Simulation summary

| Formula | Space group | Method | Remark | Formation energy [eV per atom] |
|---|---|---|---|---|
| orthorhombic Sc2NbO5 | No. 36 | GGA-PBEsol | - | -3.21 |
| trigonal SnMoTe4 | No. 156 | LDA | doubtful: it includes the strain energy of another functional's geometry | 0.02 |